Simulation summary

Crystal, Symmetry, System, Functional, Result
cubic LiMn3C (lithium manganese carbide), Pm-3m, -, LDA, density of states within about 0.2 eV of the Fermi level 0.805 states/eV per atom; spin polarisation near the Fermi level -2.18 %; largest spin moment on one atom 1.966 μB
tetragonal Hg2Cd2S3Te, P4mm, -, HSE06, density of states within about 0.2 eV of the Fermi level 0.116 states/eV per atom
cubic Pt-Cu compound Pt7Cu, Fm-3m, under uniaxial strain of +2% in the [111] direction, PBEsol, "density of states within about 0.2 eV of the Fermi level 1.233 states/eV per atom; energy relative to the unstrained cell 4.952 meV/atom; uniaxial stress, positive in tension 5.427 GPa"
Hf3RuC2N2, R-3m, on the lattice of Hf3TaC2N2, PBEsol, density of states within about 0.2 eV of the Fermi level 0.406 states/eV per atom
tetragonal Ti-Mo-Co-Pt compound TiMoCo3Pt3, P-4m2, (001) in-plane biaxial strain of -1.5%, r2SCAN, density of states within about 0.2 eV of the Fermi level 0.639 states/eV per atom; spin polarisation near the Fermi level -29.75 %; largest spin moment on one atom 1.763 μB
ScTe, P63/mmc, +1.5% biaxial strain in the (10-10) plane, PBEsol, "density of states within about 0.2 eV of the Fermi level 0.548 states/eV per atom; energy relative to the unstrained cell 3.073 meV/atom; mean in-plane stress, positive in tension 1.520 GPa"
Rb4Al5In, Imm2, +1% biaxial strain in the (001) plane, PBEsol, "density of states within about 0.2 eV of the Fermi level 0.097 states/eV per atom; energy relative to the unstrained cell 1.054 meV/atom; mean in-plane stress, positive in tension 0.533 GPa"
cubic Ti-Co-Cu compound TiCo4Cu, F-43m, -, LDA, density of states within about 0.2 eV of the Fermi level 1.449 states/eV per atom; spin polarisation near the Fermi level -56.97 %; largest spin moment on one atom 0.997 μB
trigonal Mn-Fe-Co-Pt compound MnFe2Co4Pt2, P3m1, (0001) in-plane biaxial strain of +2%, rev-vdW-DF2, density of states within about 0.2 eV of the Fermi level 1.212 states/eV per atom; spin polarisation near the Fermi level -35.82 %; largest spin moment on one atom 2.719 μB
trigonal Fe-Pt-Ni compound Fe3PtNi2, P3m1, constrained to the Ru3PtNi2 lattice, HISS, density of states within about 0.2 eV of the Fermi level 0.334 states/eV per atom; spin polarisation near the Fermi level -28.22 %; largest spin moment on one atom 3.296 μB
hexagonal AsS, P63mc, -, PBEsol+D3, density of states within about 0.2 eV of the Fermi level 0.833 states/eV per atom; mean Fermi velocity 3.668 10⁵ m/s
tetragonal Co-In compound CoIn6, P4/mmm, under uniaxial strain of +2% in the [100] direction, LDA, density of states within about 0.2 eV of the Fermi level 0.627 states/eV per atom